compound & space group & theory & theoretical E$_g$ [eV] \\
\hline
CaMgSc$_4$In$_6$ & C2/m, No. 12 & vdW-DF3-opt1 & 0.0 \\